Computed values

According to HSE12, Ba$_{2}$RuAlO$_{6}$ [Fm$\bar{3}$m] (+4.5% shear strain between [110] and [001]) (remark: not the ground state) has a net spin moment of 0.30 Bohr magnetons per atom.